First-principles data

W adatom at a close-packed Nb(110) step by transition-state theory on r2SCAN+rVV10 with PBEsol's prefactor (remark: this method missed its lab check on barriers; the adatom is metastable, as it's lower once it enters or rearranges the surface; the program warned about an electronic state; the slab's magnetism may be an artefact; the prefactor is assumed, and may be tenfold off; only a scale, as the barrier is under 3 kT) → step-edge exchange rate per path for adatom descent at 25 °C 9.5e+10 s⁻¹, step-edge exchange rate per path for adatom descent at 100 °C 1.6e+11 s⁻¹, step-edge exchange rate per path for adatom descent at 250 °C 3e+11 s⁻¹, step-edge exchange rate per path for adatom descent at 400 °C 4.3e+11 s⁻¹
amorphous In-Ga-Zn-O (In:Ga:Zn = 10:1:1), O atom (neighbours In at 2.13 Å (which has 5 O), In at 2.14 Å (5 O), In at 2.29 Å (5 O), In at 2.29 Å (5 O); 2.79 Å from the defect) at an O vacancy (charge +2; the missing O was bonded to 3 In and 1 Zn; nearest metals In at 2.0 Å, Zn at 2.2 Å, In at 2.2 Å, In at 2.9 Å and Zn at 3.1 Å), broadened by 1 eV, energy scale aligned to the experimental peak of ZnO by r2SCAN with half a core hole (remark: such values missed their lab check; a learned potential made the glass; includes a lasting rearrangement of the glass) → X-ray absorption onset E<sub>onset</sub> at the O K edge (0.25 Mb criterion) 531.50 eV, absorption-weighted mean photon energy ⟨E⟩ at the O K edge from 528 to 548 eV 538.19 eV, oxygen K-edge absorption peak energy (1st of 3 peaks) 533.5 eV, energy of the 2nd of 3 maxima in the oxygen K-edge X-ray absorption spectrum 536.6 eV, O K-edge XANES peak position (peak 3 of 3) 540.2 eV
interstitial H in amorphous In-Sn-Zn oxide (In:Sn:Zn = 1:1:1), Fermi level at the conduction band minimum, against ½H2 by DD-PBE0 (remark: a learned potential made the glass; the activation energy is too high, to judge by measurements on In-Ga-Zn oxides) → standard deviation among samples of the sum E<sub>f</sub>(most stable site) + long-range E<sub>m</sub>, charge +1 0.11 eV
aluminum nitride, H<sub>i</sub>-Mg<sub>Al</sub> pair, charge -1, spin 1/2, about Cs symmetry, nucleus: Mg with 4 N at 2.02 to 2.05 Å, part of the defect, 2.32 Å from the atom with the most spin by DFT-HSE06 (remark: this charge is never the stable one; the isotropic part lacks core polarization) → ²⁵Mg isotropic hyperfine coupling constant -0.19 MHz, ²⁵Mg axial hyperfine parameter b (A∥ = a + 2b) -0.18 MHz
gallium(III) nitride, Mn<sub>Ga</sub>-Li<sub>Ga</sub> pair, charge 0, spin 1, about Cs symmetry, nucleus: Mn with 4 N at 1.71 to 1.84 Å, part of the defect and with the most spin by DD-PBE0 on HSE06 geometries (remark: not checked against measurements; the sign means little, as η is near 1) → e²Qq/h (⁵⁵Mn) 16.9 MHz
amorphous Si3N4 with 4.3 F and 4.3 NH per nm², C atom (in C2H3O2; bonded to 3 H and C) of reacted acetic acid (split into C2H3O2 (on Si) and H (on N)), coverage 0.86 per nm² by PBEsol ΔSCF on r2SCAN+rVV10 geometries (remark: its lab check passed, but had no case like this; one small patch, and a learned potential made the glass; the surface is metastable, as it has a lower form; other products may be lower) → C 1s BE (vs. E<sub>vac</sub> of the adsorbate-free surface, one-point calibration to experiment) 290.63 eV
niobium trialuminide (I4/mmm, #139), D022, uniaxial [100] tension under a fixed hydrostatic pressure of 8 GPa, all other stress components relaxed, stress and strain taken as increments from the hydrostatic state by DFT-r2SCAN (remark: past the first instability in r2SCAN) → ΔV/V<sub>0</sub> at 15% tensile strain 7.9 %, ΔV/V<sub>0</sub> at 16.2% tensile strain 8.1 %, ΔV/V<sub>0</sub> at 17.5% tensile strain 2.2 %
zircon-type hafnium orthosilicate, Si<sub>Hf</sub>-La<sub>Hf</sub> pair, lowest-energy structure taken separately for each charge by DD-r2SCAN (remark: the supercell may bias an open shell's anisotropy; not checked against measurements) → linear strain dependence of the formation energy under in-plane biaxial tension on (001), defect charge -2, Fermi level pinned at the valence band edge -452 meV/%, lowest slope of formation energy vs. tensile strain among defect orientations, uniaxial stress along [100], charge -2, Fermi level at the valence band maximum -215 meV/%, maximum strain derivative of the defect formation energy over orientations, uniaxial tension along [100], charge state -2, Fermi level at the VBM -213 meV/%